[DFT (r2SCAN)] •N≡Si2Al dangling bond with an added F, near the interface of Si3N4 on polar-face Al0.25Ga0.75N, 1.1 Å on the a-Si3N4 side of interface 1, Al0.25Ga0.75N(0001) metal face (remark: one site in one model; the carrier is trapped on other atoms nearby; the site was built around H, so may be tight; a lower structure may be missing; a nearby site is lower; a lower state of another sort isn't counted; not checked against measurements): binding energy (positive if bound) relative to interstitial F 4.7 Å into the amorphous Si3N4 (Fermi level at the VBM of Al0.25Ga0.75N) = -0.30 eV